Simulation summary

an extra Rh atom in phosphosilicate glass with one P to eight Si, charge 0, mean over cells' lowest sites by r2SCAN meta-GGA (remark: this method missed its lab check; the glass is a bond-switching model) => nearest-neighbour distance from Rh 2.00 Å
amorphous In-Ga-Zn oxide (In:Ga:Zn = 10:1:1), O atom (bonded to 3 In and 1 Zn; 3.64 Å from the defect) at an O vacancy (charge +2; the missing O was bonded to 3 In; nearest metals In at 1.8 Å, In at 2.4 Å, In at 2.5 Å, In at 3.2 Å and In at 3.3 Å) by LAK on r²SCAN geometries (remark: such values missed their lab check; a learned potential made the glass) => oxygen-17 quadrupolar coupling C_Q 3.09 MHz
a-SiO2 on a-InGaZnO4, O atom (bonded to 1 W at 1.81 Å, 1 Ga at 1.91 Å and 1 In at 2.34 Å; bonded to the added W; 6.3 Å into the amorphous InGaZnO4 from the other interface) at W on Ga's site with added H (charge +4; 6.8 Å into the amorphous InGaZnO4 from the interface) in a stack by PBEsol ΔSCF on HSE06 geometries (remark: atoms' shifts narrowly missed their lab check; one small model of the interface; includes a wider rearrangement of the stack; an unsure alignment) => ΔBE(O 1s) vs. the interior mean of defect-free amorphous InGaZnO4 1.91 eV, O 1s binding energy shift due to initial-state effects, relative to the line averaged over the interior of the amorphous InGaZnO4 before the defect is introduced 1.90 eV, O 1s CLS, screening part (ref. mean line inside defect-free a-InGaZnO4) 0.01 eV
InP (indium phosphide) (F-43m), selenium on the phosphorus sublattice at the P-core 90° Shockley partial dislocation, Burgers vector 1/6⟨112⟩, line along ⟨110⟩, glide plane (111), core structure: glide set, with the double-period reconstruction, one defect per 16.7 Å of line by HSE06 on r²SCAN geometries (remark: the same calculation in r2SCAN missed its lab check in Si; includes the potential of a charged line, which depends on the cell) => binding energy to the dislocation (positive = attractive) at a Fermi level 0.55 eV above the VBM -0.15 eV, binding energy to the dislocation (positive = attractive) at a Fermi level 1.35 eV above the VBM 0.97 eV